Simulation summary

When trigonal Pt<sub>4</sub>Cu<sub>5</sub>Al<sub>3</sub> (space group P3m1, #156) (using the Ag<sub>4</sub>Cu<sub>5</sub>Al<sub>3</sub> cell parameters) is calculated with HSE06, the average DOS within approximately ±0.4 eV of the Fermi level is 0.276 states/eV per atom.
We ran PBEsol on rhombohedral Fe<sub>2</sub>CoMn<sub>3</sub>Ni<sub>2</sub> (space group R3m, #160) (remark: doubtful) and found that its heat of formation is 0.0 eV per atom.
We ran r2SCAN on triclinic Ag<sub>2</sub>CdGeSe<sub>2</sub>Te<sub>2</sub> (space group P1, #1) (remark: doubtful: it includes the strain energy of another functional's geometry) and found that its heat of formation is -0.2 eV per atom.
When Ti2V2C3 (space group R-3m) is calculated with PBEsol, the atomic volume is 10 Å³ per atom.
We ran SevenNet-0 (machine-learned potential) on tetragonal BaCa<sub>2</sub>GaO<sub>4</sub>F (space group I4/mcm, #140) and found that its atomic volume is 14 Å³ per atom.
When RbCdCl2Br (space group P4/mmm) (-1% uniaxial strain along [001]) is calculated with HSE06, the calculated minimum vertical band gap is 3.263 eV, the harmonic average of the effective mass of holes over crystal directions is 0.532 mₑ, the strain energy per atom is 0.280 meV atom⁻¹ and the stress along the uniaxial loading direction (positive for tension) is -0.480 GPa.
We ran LDA on orthorhombic ordered PbSe<sub>0.5</sub>Te<sub>0.5</sub> (space group Imma, #74) and found that its heat of formation is -0.5 eV per atom.
We ran MACE-MPA-0 (machine-learned potential) on tetragonal NbCo<sub>2</sub>Cu (space group I4/mmm, #139) and found that its min. optical phonon freq. at Γ (imag. as negative) is 165.3 cm^-1.
When trigonal RbCrVCl<sub>6</sub> (space group P-31c, #163) (+1.5% biaxial (0001) strain at constant perpendicular cell length) is calculated with r2SCAN, the calculated band gap E<sub>g</sub> is 0.6 eV.
When tetragonal TaCu (space group P4/nmm, #129) is calculated with r2SCAN, the volumetric mass density is 13.63 g/cc, the average nearest-neighbor distance is 2.618 Å, the lattice constant a is 2.797 Å, the c lattice constant is 7.616 Å and the mean distance between the copper site and the 12 closest atoms is 2.678 Å.
When trigonal Mn<sub>2</sub>Co<sub>3</sub>Ga (space group P-3m1, #164) is calculated with PBEsol, the spin polarization near the Fermi level is 70.39 % and the largest atomic spin magnetic moment is 2.653 μB.
We ran vdW-DF-cx+SOC on Sc4ZrFe5 (space group P4/mmm) and found that its average DOS within approximately ±0.2 eV of the Fermi level is 1.252 states/eV per atom, its largest atomic spin magnetic moment is 0.954 μB and its maximum absolute m<sub>orb</sub> over all atomic sites is 0.060 μB.